{"formula": "HfZrO4", "sg": "Pc", "case": "Ta on Hf's site next to Y on Zr's site, polar orthorhombic phase, Hf and Zr in alternate (001) planes, charge +1, spin 1/2, about C1 symmetry, nucleus: O with 2 Hf at 2.09 to 2.13 Å, 1 Zr at 2.20 Å and 1 Y at 3.02 Å, 2.7 Å from the atom with the most spin", "xc": "HSE06 hybrid DFT", "remark": "a lower, rearranged state exists", "net p spin on the atom (in its PAW sphere) [electrons]": 0.044}
{"formula": "cubic yttrium oxide", "case": "pair made of a Ge substitutional on Y and a N substitutional on O, charge -1, spin 1/2, on the Y site with 6 O at a mean 2.28 Å, about C1 symmetry, nucleus: O with 1 Ge at 1.91 Å and 3 Y at 2.32 to 2.40 Å, 1.91 Å from the atom with the most spin", "xc": "HSE06 hybrid DFT", "remark": "this charge is never the stable one", "net p spin on the atom (in its PAW sphere) [electrons]": 0.059}
{"formula": "monoclinic hafnium oxide", "case": "pair made of a Sr substitutional on Hf and a Cu interstitial defect, charge 0, spin 1/2, about C1 symmetry, nucleus: O with 1 Cu at 1.91 Å, 2 Hf at 2.04 to 2.14 Å and 1 Sr at 2.36 Å, 1.91 Å from the atom with the most spin", "xc": "HSE06 hybrid DFT", "net p spin on the atom (in its PAW sphere) [electrons]": 0.075}
{"formula": "α-alumina", "case": "Pt substitutional on Al, charge 0, spin 1/2, about C1 symmetry, nucleus: O with 3 Al at 1.87 to 2.04 Å and 1 Pt at 2.03 Å, 2.03 Å from the atom with the most spin", "xc": "HSE06 hybrid DFT", "net p spin on the atom (in its PAW sphere) [electrons]": 0.013}
{"formula": "wurtzite ZnO", "sg": "P63mc", "case": "Ag on Zn's site next to N on O's site, charge +1, spin 1/2, about Cs symmetry, nucleus: O with 4 Zn at 1.94 to 1.98 Å, 4.08 Å from the atom with the most spin, mean of 2 alike", "xc": "HSE06 hybrid DFT", "remark": "this charge is never the stable one; the ground state is unsure", "net p spin on the atom (in its PAW sphere) [electrons]": -0.012}
{"formula": "2H-aluminum nitride", "case": "pair made of a Hf substitutional on Al and an Al vacancy, charge -1, spin 1/2, about C1 symmetry, nucleus: N with 3 Al at 1.87 to 1.89 Å, with the most spin", "xc": "HSE06 hybrid DFT", "net p spin on the atom (in its PAW sphere) [electrons]": 0.523}
{"formula": "α-quartz silica", "sg": "#154", "case": "pair made of a Ge substitutional on Si and a Li interstitial defect, charge 0, spin 1/2, about C1 symmetry, nucleus: O with 1 Si at 1.61 Å, 1 Li at 1.83 Å and 1 Ge at 2.01 Å, 2.01 Å from the atom with the most spin", "xc": "HSE06 hybrid DFT", "remark": "this charge is never the stable one", "net p spin on the atom (in its PAW sphere) [electrons]": 0.151}